According to r2SCAN+rVV10, AlN(10-10), with one OH on each top Al and one H on each top N, after adsorbing 2.2 HF per nm² (0.93 nm² cell) (remark: a rebuilt layer, which a real surface needn't reach; the starting surface has a lower form) has a ΔE_vac vs. the unmodified surface (referenced to the potential deep in the slab) of -0.86 eV.

At the r2SCAN+rVV10 level, GaN(0001) with every outermost Ga singly capped (OH:H₂O = 3:1), after adsorptive uptake of 1.0 HCl nm⁻² (1.05 nm² slab cell) (remark: the polar slab has an unscreened field; the starting surface has a lower form) shows a ΔE_vac vs. the unmodified surface (referenced to the potential deep in the slab) of 0.39 eV.

According to rev-vdW-DF2//r2SCAN+rVV10, β-Si₃N₄(0001) with 6.0 NH₂ per nm² and 6.0 NH per nm², after exchanging 0.7 NH₂ per nm² for Cl (1.50 nm² slab cell) has a ΔE_vac vs. the unmodified surface (referenced to the potential deep in the slab) of 0.27 eV.

According to rev-vdW-DF2//r2SCAN+rVV10, hydroxylated monoclinic ZrO2(-111), with 4.5 bridging OH per nm², after replacing 3.0 OH per nm² by Br (1.33 nm² cell) has a ΔE_vac vs. the unmodified surface (referenced to the potential deep in the slab) of 1.16 eV.

At the HSE06//r2SCAN+rVV10 level, initially clean w-ZnO(101̄0) after exchanging 0.7 O per nm² for 2 Cl each (1.34 nm² slab cell) shows a ΔE_vac vs. the unmodified surface (referenced to the potential deep in the slab) of 0.33 eV.

According to HSE06//r2SCAN+rVV10, H-terminated Si(111) (one H per top Si atom) with 10.4 H per nm² additionally adsorbed (1.15 nm² slab cell) (remark: a rebuilt layer, which a real surface needn't reach; r2SCAN+rVV10 missed its lab check on level shifts) has a ΔE_vac vs. the unmodified surface (referenced to the potential deep in the slab) of 0.00 eV.

At the HSE06//r2SCAN+rVV10 level, initially bare anatase TiO2(101), after adsorbing 5.2 HF per nm² (1.16 nm² cell) shows a ΔE_vac vs. the unmodified surface (referenced to the potential deep in the slab) of 0.30 eV.

At the HSE06//r2SCAN+rVV10 level, Si₀.₅Ge₀.₅(100)-(2×1), one H per dimer atom, with 1.6 HCl nm⁻² adsorbed (1.23 nm² slab cell) (remark: a rebuilt layer, which a real surface needn't reach; one random arrangement of the alloy; r2SCAN+rVV10 missed its lab check on level shifts) shows a ΔE_vac vs. the unmodified surface (referenced to the potential deep in the slab) of 0.39 eV.

At the r2SCAN+rVV10 level, α-quartz SiO2(0001) with 9.7 geminal silanols per nm², after adsorbing 5.6 HCl per nm² (1.44 nm² cell) shows a ΔE_vac vs. the unmodified surface (referenced to the potential deep in the slab) of 0.47 eV.

According to r2SCAN+rVV10, hydroxylated monoclinic HfO₂(1̄11) (2.3 terminal + 2.3 bridging OH nm⁻²) after adsorbing 6.1 HCl nm⁻² (1.31 nm² slab cell) has a ΔE_vac vs. the unmodified surface (referenced to the potential deep in the slab) of 1.29 eV.

According to r2SCAN+rVV10, initially bare InP(110), after adsorbing 2.7 H per nm² (1.47 nm² cell) (remark: this method missed its lab check on level shifts) has a ΔE_vac vs. the unmodified surface (referenced to the potential deep in the slab) of -0.08 eV.

According to HSE06//r2SCAN+rVV10, the hydroxylated β-Ga₂O₃(010) surface (5.8 terminal OH nm⁻², 5.8 bridging OH nm⁻²) after substitution of F for 11.6 OH nm⁻² (1.37 nm² slab cell) (remark: a rebuilt layer, which a real surface needn't reach) has a ΔE_vac vs. the unmodified surface (referenced to the potential deep in the slab) of 2.82 eV.

According to RPBE//r2SCAN+rVV10, bixbyite-type In₂O₃(111) prehydroxylated with 3.4 OH/nm² in bridge sites, after uptake of 4.5 HF/nm² (1.78 nm² slab cell) (remark: a rebuilt layer, which a real surface needn't reach) has a ΔE_vac vs. the unmodified surface (referenced to the potential deep in the slab) of 1.20 eV.

According to HSE06//r2SCAN+rVV10, initially bare α-Al2O3(0001), after replacing 7.3 O per nm² by 2 F each (1.37 nm² cell) (remark: a rebuilt layer, which a real surface needn't reach) has a ΔE_vac vs. the unmodified surface (referenced to the potential deep in the slab) of 2.83 eV.

According to RPBE//r2SCAN+rVV10, a MoS₂ nanosheet one layer thick, carrying 5.7 F adatoms per square nanometre (1.40 nm² slab cell) (remark: a rebuilt layer, which a real surface needn't reach; its electronic state is in doubt) has a ΔE_vac vs. the unmodified surface (referenced to the potential deep in the slab) of 0.60 eV.

At the rev-vdW-DF2//r2SCAN+rVV10 level, 4H-SiC(0001), with one H on each top Si atom, after adsorbing 24.4 O per nm² (0.98 nm² slab cell) (remark: a rebuilt layer, which a real surface needn't reach; on the hexagonally stacked one of this polytype's two terraces; r2SCAN+rVV10 missed its lab check on level shifts) shows a ΔE_vac vs. the unmodified surface (referenced to the potential deep in the slab) of -0.43 eV.

According to r2SCAN+rVV10, MgO(100), bare before modification, with each of 2.8 O per nm² replaced by 2 Cl (1.41 nm² slab cell) (remark: a rebuilt layer, which a real surface needn't reach) has a ΔE_vac vs. the unmodified surface (referenced to the potential deep in the slab) of 2.34 eV.